## W [Im-3m], stretched along [100] with all other stress components relaxed to a constant 2 GPa hydrostatic tension, stress and strain in excess of their hydrostatic values
r²SCAN results
lateral strain normal to both the tensile axis and [010] at 15% elongation: -4.4 %
lateral strain normal to both the tensile axis and [010] at 17.5% elongation: -5.2 %
lateral strain normal to both the tensile axis and [010] at 20% elongation: -6.3 %

## AlAs [F-43m], under uniaxial tension along [110], all other stress components relaxed
r²SCAN results
lateral strain normal to both the tensile axis and [001] at 15% elongation: 0.2 %
lateral strain normal to both the tensile axis and [001] at 17.5% elongation: 0.3 %
lateral strain normal to both the tensile axis and [001] at 20% elongation: 0.3 %
lateral strain normal to both the tensile axis and [001] at 22.5% elongation: 0.4 %
lateral strain normal to both the tensile axis and [001] at 25% elongation: 0.4 %
lateral strain normal to both the tensile axis and [001] at 27.5% elongation: 0.2 %

## Cu [Fm-3m], in tension along [210], other stresses relaxed
r²SCAN results
transverse strain ε_[001] under an applied tensile strain of 10%: -10.3 %

## Al [Fm-3m], in tension along [210], other stresses relaxed
r²SCAN results
transverse strain ε_[001] under an applied tensile strain of 15%: -6.3 %
transverse strain ε_[001] under an applied tensile strain of 17.5%: -7.9 %

## TaN [P-6m2], WC structure, under uniaxial tensile stress along [10-11]
r²SCAN results
lateral strain normal to both the tensile axis and [-12-10] at 1% elongation: -0.2 %
lateral strain normal to both the tensile axis and [-12-10] at 2.5% elongation: -0.5 %
lateral strain normal to both the tensile axis and [-12-10] at 5% elongation: -1.0 %
lateral strain normal to both the tensile axis and [-12-10] at 7.5% elongation: -1.6 %
lateral strain normal to both the tensile axis and [-12-10] at 10% elongation: -2.2 %
lateral strain normal to both the tensile axis and [-12-10] at 11.7% elongation: -2.8 %

## InP [F-43m], ordered alloy with carbon at a site fraction x = 1/8 on the phosphorus sublattice, neutral In8P7C supercell, space group F-43m, uniaxial tension along [111], all other stress components relaxed
r²SCAN results
transverse strain ε_[1-10] under an applied tensile strain of 15%: -2.5 %
transverse strain ε_[1-10] under an applied tensile strain of 16.2%: -2.4 %
transverse strain ε_[1-10] under an applied tensile strain of 17.5%: -2.3 %

## MoSi2 [I4/mmm], C11b crystal, stretched in the [110] direction, cell otherwise free to relax
r²SCAN results
transverse strain ε_[001] under an applied tensile strain of 1%: -0.1 %
transverse strain ε_[001] under an applied tensile strain of 2.5%: -0.3 %
transverse strain ε_[001] under an applied tensile strain of 5%: -0.6 %
transverse strain ε_[001] under an applied tensile strain of 7.5%: -0.8 %
transverse strain ε_[001] under an applied tensile strain of 10%: -1.0 %

## Ge [Fd-3m], ordered alloy with tin at a site fraction x = 1/8 on the germanium sublattice, neutral Ge7Sn supercell, space group P-43m, uniaxial tension along [111], all other stress components relaxed
r²SCAN results
transverse strain ε_[1-10] under an applied tensile strain of 15%: -1.4 %
transverse strain ε_[1-10] under an applied tensile strain of 17.5%: -1.6 %
transverse strain ε_[1-10] under an applied tensile strain of 20%: -1.9 %

## CoSi2 [Fm-3m], fluorite, under uniaxial compressive stress in the [111] direction
r²SCAN results
remark: past the first instability in r2SCAN
transverse strain ε_[1-10] under an applied compressive strain of 19.3%: 6.2 %
transverse strain ε_[1-10] under an applied compressive strain of 19.7%: 6.5 %
transverse strain ε_[1-10] under an applied compressive strain of 20%: 6.8 %
transverse strain ε_[1-10] under an applied compressive strain of 20.5%: 7.1 %
transverse strain ε_[1-10] under an applied compressive strain of 21%: 7.5 %
transverse strain ε_[1-10] under an applied compressive strain of 22%: 9.3 %

## NiSi [Pnma], MnP structure with b < a < c, under uniaxial tensile stress in the [010] direction
r²SCAN results
transverse strain ε_[100] under an applied tensile strain of 1%: -0.4 %
transverse strain ε_[100] under an applied tensile strain of 2.5%: -1.0 %
transverse strain ε_[100] under an applied tensile strain of 5%: -2.0 %
transverse strain ε_[100] under an applied tensile strain of 7.5%: -2.7 %
transverse strain ε_[100] under an applied tensile strain of 8.8%: -3.1 %
transverse strain ε_[100] under an applied tensile strain of 10%: -3.2 %

## Ga2O3 [C2/m], isostructural with β-Ga2O3, b < c < a setting, β = 104°, [010] compressive loading, remaining stresses relaxed to zero
r²SCAN results
remark: past the first instability in r2SCAN
transverse strain ε_[100] under an applied compressive strain of 24%: 10.8 %
transverse strain ε_[100] under an applied compressive strain of 26%: 11.5 %
transverse strain ε_[100] under an applied compressive strain of 28%: 11.9 %
transverse strain ε_[100] under an applied compressive strain of 30%: 12.8 %

## Fe [Im-3m], in tension along [111], other stresses relaxed
GGA-PBEsol results
lateral strain normal to both the tensile axis and [1-10] at 15% elongation: -3.2 %
lateral strain normal to both the tensile axis and [1-10] at 17.5% elongation: -3.7 %
lateral strain normal to both the tensile axis and [1-10] at 20% elongation: -4.1 %
lateral strain normal to both the tensile axis and [1-10] at 22.5% elongation: -4.5 %

## GaAs [F-43m], [100] tensile test at a constant confining pressure of 4 GPa, other stresses relaxed, stress and strain measured from the hydrostatically compressed state
r²SCAN results
lateral strain normal to both the tensile axis and [010] at 30% elongation: -6.6 %
lateral strain normal to both the tensile axis and [010] at 32.5% elongation: -7.4 %

## AlN [P63mc], wurtzite-type, compressed along [10-10] with transverse and shear stresses relaxed to zero
r²SCAN results
transverse strain ε_[-12-10] under an applied compressive strain of 12%: 6.2 %
transverse strain ε_[-12-10] under an applied compressive strain of 14%: 8.2 %
transverse strain ε_[-12-10] under an applied compressive strain of 15%: 9.2 %
transverse strain ε_[-12-10] under an applied compressive strain of 16%: 10.5 %

## Ru [P63/mmc], [2-1-10] tensile test at a constant confining pressure of 8 GPa, other stresses relaxed, stress and strain measured from the hydrostatically compressed state
r²SCAN results
lateral strain normal to both the tensile axis and [0001] at 1% elongation: -0.3 %
lateral strain normal to both the tensile axis and [0001] at 2.5% elongation: -0.7 %
lateral strain normal to both the tensile axis and [0001] at 5% elongation: -1.3 %
lateral strain normal to both the tensile axis and [0001] at 7.5% elongation: -2.0 %
lateral strain normal to both the tensile axis and [0001] at 10% elongation: -2.8 %
lateral strain normal to both the tensile axis and [0001] at 12.5% elongation: -3.6 %

## Si [Fd-3m], ordered alloy with bismuth at a site fraction x = 1/16 on the silicon sublattice, neutral Si15Bi supercell, space group F-43m, uniaxial tension along [111], all other stress components relaxed
r²SCAN results
transverse strain ε_[1-10] under an applied tensile strain of 1%: -0.2 %
transverse strain ε_[1-10] under an applied tensile strain of 2.5%: -0.6 %
transverse strain ε_[1-10] under an applied tensile strain of 5%: -1.1 %
transverse strain ε_[1-10] under an applied tensile strain of 7.5%: -1.4 %
transverse strain ε_[1-10] under an applied tensile strain of 10%: -1.6 %
transverse strain ε_[1-10] under an applied tensile strain of 12.5%: -1.8 %

## RuAl [Pm-3m], under uniaxial tension along [211], all other stress components relaxed
r²SCAN results
remark: run without spin, though a magnetic state lies lower at the highest stress; past the first instability in r2SCAN
lateral strain normal to both the tensile axis and [01-1] at 15% elongation: -2.2 %
lateral strain normal to both the tensile axis and [01-1] at 17.5% elongation: -2.4 %
lateral strain normal to both the tensile axis and [01-1] at 20% elongation: -2.6 %
lateral strain normal to both the tensile axis and [01-1] at 22.5% elongation: -2.7 %
lateral strain normal to both the tensile axis and [01-1] at 25% elongation: -2.7 %
lateral strain normal to both the tensile axis and [01-1] at 27.5% elongation: -2.6 %

## Rh [Fm-3m], stretched along [100] with all other stress components relaxed to a constant 2 GPa hydrostatic tension, stress and strain in excess of their hydrostatic values
r²SCAN results
remark: run without spin, though a magnetic state lies lower at the highest stress; past the first instability in r2SCAN
lateral strain normal to both the tensile axis and [010] at 27.5% elongation: -5.8 %
lateral strain normal to both the tensile axis and [010] at 30% elongation: -6.2 %
lateral strain normal to both the tensile axis and [010] at 32.5% elongation: -6.5 %
lateral strain normal to both the tensile axis and [010] at 35% elongation: -6.7 %

## Au [Fm-3m], in tension along [111], other stresses relaxed
r²SCAN results
transverse strain ε_[1-10] under an applied tensile strain of 1%: -0.4 %
transverse strain ε_[1-10] under an applied tensile strain of 2.5%: -1.0 %
transverse strain ε_[1-10] under an applied tensile strain of 5%: -1.8 %

## C [Fd-3m], under a constant hydrostatic pressure of 8 GPa, in tension along [100], other stresses relaxed, stress and strain counted from the hydrostatic state
r²SCAN results
lateral strain normal to both the tensile axis and [010] at 1% elongation: -0.1 %
lateral strain normal to both the tensile axis and [010] at 2.5% elongation: -0.2 %
lateral strain normal to both the tensile axis and [010] at 5% elongation: -0.4 %
lateral strain normal to both the tensile axis and [010] at 7.5% elongation: -0.5 %
lateral strain normal to both the tensile axis and [010] at 10% elongation: -0.6 %
lateral strain normal to both the tensile axis and [010] at 12.5% elongation: -0.6 %

## Ir [Fm-3m], compressed along the [111] axis, cell otherwise free to relax
r²SCAN results
transverse strain ε_[1-10] under an applied compressive strain of 0.8%: 0.2 %
transverse strain ε_[1-10] under an applied compressive strain of 2%: 0.4 %
transverse strain ε_[1-10] under an applied compressive strain of 4%: 1.0 %
transverse strain ε_[1-10] under an applied compressive strain of 6%: 1.6 %
transverse strain ε_[1-10] under an applied compressive strain of 8%: 2.3 %

## Ta [Im-3m], stretched along [100] with all other stress components relaxed to a constant 2 GPa hydrostatic tension, stress and strain in excess of their hydrostatic values
r²SCAN results
transverse strain ε_[010] under an applied tensile strain of 1%: -0.4 %
transverse strain ε_[010] under an applied tensile strain of 2.5%: -0.9 %
transverse strain ε_[010] under an applied tensile strain of 5%: -1.8 %
transverse strain ε_[010] under an applied tensile strain of 7.5%: -2.6 %
transverse strain ε_[010] under an applied tensile strain of 10%: -3.4 %
transverse strain ε_[010] under an applied tensile strain of 12.5%: -4.2 %

## BAs [F-43m], under uniaxial tension along [111], all other stress components relaxed
r²SCAN results
lateral strain normal to both the tensile axis and [1-10] at 15% elongation: -0.7 %
lateral strain normal to both the tensile axis and [1-10] at 16.2% elongation: -0.7 %
lateral strain normal to both the tensile axis and [1-10] at 17.5% elongation: -0.7 %

## NiAl [Pm-3m], [100] tensile test at a constant confining pressure of 4 GPa, other stresses relaxed, stress and strain measured from the hydrostatically compressed state
r²SCAN results
remark: past the first instability in r2SCAN
lateral strain normal to both the tensile axis and [010] at 55% elongation: -11.7 %
lateral strain normal to both the tensile axis and [010] at 57.5% elongation: -11.8 %
lateral strain normal to both the tensile axis and [010] at 60% elongation: -11.9 %
lateral strain normal to both the tensile axis and [010] at 62.5% elongation: -12.0 %
lateral strain normal to both the tensile axis and [010] at 65% elongation: -12.1 %
lateral strain normal to both the tensile axis and [010] at 67.5% elongation: -12.2 %